formula	system	functional	remark	Ru 3d5/2 core-level binding energy (CLBE, Fermi-level reference, aligned to one measured peak) [eV]	Ru 3d5/2 core-level shift with respect to the substrate line [eV]
Ru(0001) (clean surface)	surface Ru atom (bonded to 9 Ru, and to O of the adsorbate; 0.1 Å above the adsorbate-free surface's top heavy atom; one of 2 alike) beside intact adsorbed 2,2,6,6-tetramethyl-3,5-heptanedione (enol), 0.63 nm⁻² coverage	RPBE ΔSCF on r2SCAN+rVV10 geometries	its lab check passed, but had no case like this	279.72	-0.28